## one adsorbed Cu atom at a B-type step (triangular microfacet) of Cu(111) with an alternating Cu–Si step edge
GGA-PBEsol results
remark: the same calculation in r2SCAN+rVV10 missed its lab check on barriers; the added element's arrangement is assumed
diffusion barrier for hops on the terrace above the step: 0.106 eV
Ea for hopping along the step foot: 0.519 eV
barrier for adatom descent by rolling over the step edge, from the upper-edge site: 0.346 eV
Schwoebel barrier for hopping over the step edge (descent saddle less terrace saddle): 0.297 eV
exchange barrier for interlayer transport down the step, measured from the upper-edge site: 0.188 eV
Ehrlich–Schwöbel barrier via atomic exchange (saddle-point energy at the step minus that on the terrace): 0.138 eV